We ran r2SCAN on the La11Mn3C18(11-20) surface [#148] (terminated by a half layer of La, with 3 C beneath, from the bulk band edges) and found that its ionization energy is 2.41 eV.

When a Ge-site vacancy in NbRhGe [#216] is calculated with HSE06 (remark: further charges may be stable), the ε(+/2+) − Ev is 0.68 eV, the Ec − ε(+/2+) is 0.66 eV, the ε(0/+) − Ev is 0.84 eV, the Ec − ε(0/+) is 0.50 eV, the ε(−/0) − Ev is 0.98 eV and the Ec − ε(−/0) is 0.36 eV.

We ran HSE06 on the ordered Ga0.2Al0.8P(010) surface [#44] (AlP-terminated, with AlP and GaP beneath, from the bulk band edges) and found that its ionization energy is 6.10 eV.

We ran r2SCAN on the Y4Pd3Si(011) surface [#25] (Pd-terminated, with Pd and Y beneath) and found that its WF is 3.75 eV.

We ran DD-RSH-CAM on O vacancy in BaSi2O2N2 [Pbcn] (remark: further charges may be stable) and found that its ε(+/2+) − Ev is 3.05 eV, its Ec − ε(+/2+) is 2.74 eV, its ε(0/+) − Ev is 3.33 eV and its Ec − ε(0/+) is 2.46 eV.

We ran r2SCAN+rVV10 with HSE06 band edges on C on the Sb site in CdInSbTe [#160] and found that its ε(−/0) − Ev is 0.03 eV and its Ec − ε(−/0) is 0.78 eV.

We ran HSE06 on the (10-14) surface of LiErSe2 [R-3m] (ending in LiErSe2 over LiErSe2, from the bulk band edges) (remark: 4f levels left out) and found that its E_vac − E_CBM is 3.11 eV.

We ran r2SCAN with HSE06 band edges on a Cs-site vacancy in Cs2UO2(P2O7) [#59] (site 4f at 0.57 0.25 0.49, in the growth that favours it most) (remark: further charges may be stable) and found that its defect formation energy with EF halfway between the VBM and CBM is 1.06 eV.